First-principles data

When C₁₂H₄I₄Te₂S₄ in No. 2 is calculated with r2SCAN+D3(BJ)-ATM (remark: doubtful), the hole mass (harmonic mean over directions) is 0.744 m_e. We ran rVV10 on C₄H₁₂I₄N₂ in No. 2 and found that its hole mass (harmonic mean over directions) is 1.360 m_e.